With DFT-PBEsol, we obtain for the niobium rhodium antimonide NbRhSb (Pnma) an average volume per atom of 17 Å^3/atom.
Calculations on PaON (P4/nmm) with r²SCAN+D4 yield an average volume per atom of 13 Å^3/atom.